Relaxed structures from a DFT study of the gas-phase protolysis Ta(CH3)3Cl2 + PH3 → Ta(CH3)3(PH2)Cl + HCl

They can include metastable forms and fragments. Learned potentials proposed many of the starting structures.

A free molecule (3 C, 1 Cl, 11 H, 1 P and 1 Ta atoms, singlet), relaxed in ωB97X-D3(BJ):
17
pbc="F F F"
Ta -0.092 0.425 -0.104
C 2.006 0.845 0.154
H 2.178 1.339 1.125
H 2.291 1.558 -0.64
H 2.666 -0.033 0.095
C -1.628 0.366 1.405
H -1.286 0.886 2.317
H -2.493 0.925 1.005
H -1.961 -0.643 1.691
C -0.621 -0.421 -1.973
H -1.429 -1.162 -1.835
H -0.964 0.354 -2.679
H 0.25 -0.942 -2.409
Cl -0.472 2.718 -0.318
P 0.614 -1.631 1.172
H 1.458 -2.162 0.159
H -0.516 -2.424 0.835
